DFT results

Ca3MnAl3Si2 (P-62m) by DFT (r2SCAN) => unsigned quadrupole coupling constant (QCC) of Mn 26.7 MHz, position of the highest-frequency peak in the manganese NQR spectrum 8.01 MHz, main component Vzz of the EFG tensor at Al -1.90 ×10²¹ V/m², EFG asymmetry (Al) 0.43, unsigned quadrupole coupling constant (QCC) of Al 6.72 MHz, position of the highest-frequency peak in the aluminum NQR spectrum 1.95 MHz